We ran r²SCAN on Li3Sc3GeS8 [R-3m] and found that its mean electron mass is 0.31 electron masses. We ran r²SCAN on Ba2Zn3Al4Sn intermetallic [P-4m2] and found that its colour CIELAB (L*) is 80, its colour CIELAB (a*) is 1, its colour CIELAB (b*) is -2 and its colour CIELAB (C*) is 2. We ran r2SCAN+rVV10 on Na2CuNbS4 (sodium copper niobium sulfide) [P-42m] and found that its field gradient Vzz (S) is 3.91 ×10²¹ V/m², its field gradient's asymmetry (S) is 0.31, its quadrupole coupling size (S) is 6.56 MHz and its highest NQR line (S) is 3.33 MHz. When La4B4Cl5 [C2/m] is calculated with r²SCAN (remark: metallic, and in good metals electrons carry most of the heat), the bulk over shear modulus is 1.72, the longitudinal sound speed is 3.70 km/s, the transverse sound speed is 2.11 km/s, the mean sound speed is 2.35 km/s, the Debye temperature is 249 K and the minimum lattice thermal conductivity is 0.56 W/(m K). We ran r2SCAN+U on CsScPuBr6 (cesium scandium plutonium bromide) [P312] and found that its electrons per atom (filled shells, Cs 5p) is 6.0, its band centre from the valence band top (filled shells, Cs 5p) is -10.04 eV, its electrons per atom (filled shells, Sc 3d) is 1.6, its electrons per atom (filled shells, Pu 6d) is 1.5, its electrons per atom (filled shells, Pu 5f) is 5.7 and its band centre from the valence band top (filled shells, Pu 5f) is -0.97 eV. When CaCo2P2 (calcium cobalt phosphide) [I4/mmm] is calculated with r²SCAN, the quadrupole coupling size (Co) is 21.7 MHz, the highest NQR line (Co) is 4.65 MHz, the field gradient Vzz (P) is 5.94 ×10²¹ V/m² and the field gradient's asymmetry (P) is 0.00. When Mg14FeCrO16 (magnesium iron chromium oxide) [Pmmm] is calculated with r2SCAN+U, the field gradient Vzz (Fe) is 17.0 ×10²¹ V/m², the field gradient's asymmetry (Fe) is 0.29, the field gradient Vzz (Cr) is -8.62 ×10²¹ V/m², the field gradient's asymmetry (Cr) is 0.78, the quadrupole coupling size (Cr) is 31.3 MHz and the highest NQR line (Cr) is 17.2 MHz. We ran r²SCAN on TiCuGe2 (titanium copper germanide) [P4/nmm] and found that its unscreened plasma energy of free electrons is 4.22 eV, its least unscreened plasma energy over polarisations is 3.51 eV, its lowest plasmon is 18.07 eV, its sunlight absorbed by an opaque piece is 42 %, its daylight through a 10 nm film is 17 % and its width of hyperbolic range is 0.00 eV.